Simulation summary

Within HSE06, the (110) surface of BaZnF4 (space group Cmc21) (ending in F over Ba, from the bulk band edges) is found to have an ionization potential of 7.67 eV.
The (001) face of Ba₂SiSe₄ (space group No. 11) (Ba-terminated, with Se beneath, from the bulk band edges) was studied in r²SCAN+rVV10, where its ionization potential equals 4.39 eV.